Simulation summary

AuLaBaTeS$_2$ [Cmcm] was studied in r2SCAN+rVV10 (remark: has imaginary modes; without LO-TO splitting), where its maximum zone-center phonon frequency (no LO-TO splitting) equals 250 cm⁻¹. ordered AgInTe$_{0.5}$S$_{1.5}$ [C2] was studied in r2SCAN+rVV10 (remark: without LO-TO splitting), where its maximum zone-center phonon frequency (no LO-TO splitting) equals 315 cm⁻¹. CrH$_2$C$_4$PO$_4$ [Cmce] was studied in r2SCAN+rVV10 (remark: without LO-TO splitting), where its maximum zone-center phonon frequency (no LO-TO splitting) equals 2472 cm⁻¹. scheelite-type BiLiF$_4$ was studied in r2SCAN meta-GGA (remark: without LO-TO splitting), where its maximum zone-center phonon frequency (no LO-TO splitting) equals 448 cm⁻¹. GaHf$_3$C$_2$ [P6$_3$/mmc] was studied in r2SCAN meta-GGA (remark: without LO-TO splitting), where its maximum zone-center phonon frequency (no LO-TO splitting) equals 624 cm⁻¹. BaPtB$_2$O$_6$ [R$\bar{3}$] was studied in r2SCAN meta-GGA (remark: without LO-TO splitting), where its maximum zone-center phonon frequency (no LO-TO splitting) equals 1266 cm⁻¹. BiTlS$_2$ [R$\bar{3}$m] was studied in r2SCAN+rVV10 (remark: without LO-TO splitting), where its maximum zone-center phonon frequency (no LO-TO splitting) equals 246 cm⁻¹. Ca5Ga6O14 [Cmc21] was studied in r2SCAN meta-GGA (remark: without LO-TO splitting), where its maximum zone-center phonon frequency (no LO-TO splitting) equals 786 cm⁻¹. Within r2SCAN meta-GGA, KY(NH2)4 [C2/c] (remark: has imaginary modes; without LO-TO splitting) is found to have a maximum zone-center phonon frequency (no LO-TO splitting) of 3504 cm⁻¹. Within r2SCAN meta-GGA, Cr$_4$MgSe$_8$ [F$\bar{4}$3m] (remark: without LO-TO splitting) is found to have a maximum zone-center phonon frequency (no LO-TO splitting) of 315 cm⁻¹. Sr$_6$BiAlB$_6$O$_{18}$ [R$\bar{3}$] was studied in r2SCAN meta-GGA (remark: without LO-TO splitting), where its maximum zone-center phonon frequency (no LO-TO splitting) equals 1342 cm⁻¹. Tl$_2$TeI$_2$Cl$_4$ [I4/m] was studied in r2SCAN+rVV10 (remark: without LO-TO splitting), where its maximum zone-center phonon frequency (no LO-TO splitting) equals 267 cm⁻¹.